Calculated properties

## Ca3In4Ni8 [#186]
PBEsol results
net magnetic moment μ: 0.00 μB per atom

## BeMg4S16Zn11 [#121]
r²SCAN results
cell volume per atom: 19.9 Å^3/atom

## FeGa2S4 [P-3m1]
HSE06 results
calculated band gap E_g: 1.84 eV

## Nb2SeTe2 [#11]
r2SCAN+rVV10 results
compression modulus: 37 GPa

## B4Mg [#62]
a learned potential, on slabs that it relaxed and DFT didn't results
area-weighted surface energy of the Wulff shape (MLIP-relaxed slabs, no DFT relaxation): 2.34 J/m2
surface area share of the dominant form in the equilibrium morphology (slabs relaxed by ML potential, not DFT): 25 %
Wulff shape flatness (MLIP-relaxed slabs, no DFT relaxation): 1.19
elongation of the equilibrium crystal shape from slabs relaxed with a machine-learned potential rather than DFT: 1.07
sphericity Ψ of the Wulff construction from slabs optimized with a machine-learned interatomic potential and not with DFT: 0.96

## LuNi10Th [#47]
r²SCAN results
max. atomic moment: 0.51 μB
magnetization: 0.24 T
spin polarization ratio at the Fermi energy (absolute value): 45 %
ferromagnetic stabilization energy relative to the lowest competing magnetic order: 22 meV per magnetic atom

## Hf2NTi(0001) surface [#194]
r²SCAN results
adsorption energy of intact H2O (r²SCAN): -0.88 eV

## chalcopyrite CdGeP2
r²SCAN results
ρ_calc: 4.56 g cm⁻³
energy relative to the most stable decomposition products: -18 meV atom⁻¹
cohesion energy: 3.10 eV/atom
measured: density 4.48 g/cm³ (chalcopyrite)

## Ba3O7Zr2 [#139]
r²SCAN results
net magnetic moment μ: 0.00 μB per atom

## ferroelectric AsH2KO4
r2SCAN+rVV10 results
net magnetic moment μ: 0.00 μB per atom

## B2HfTa(001) surface [#38]
RPBE results
DFT-RPBE adsorption energy E_ads of H: -0.98 eV
OH adsorption energy (RPBE): -1.949 eV
ΔE_H* − ΔE_OH* from RPBE: 0.97 eV

## Y3Co2B2N3 [I4/mmm]
r²SCAN results
cell volume per atom: 11.9 Å^3/atom

## Ba3(BO3)As [P63/mmc]
HSE06 results
calculated min. direct gap: 2.47 eV

## La5Mo2O12 [#12]
r2SCAN+rVV10 results
shear modulus: 59 GPa
modulus of elasticity: 156 GPa

## Sn [F-43m], no spin
r2SCAN+rVV10 results
heat of formation: 0.04 eV/atom
measured: Sn (grey, Fd-3m): formation enthalpy -2.1 kJ/mol (relative to white Sn)

## RhSr2Zn [#160]
r²SCAN results
cell volume per atom: 32.5 Å^3/atom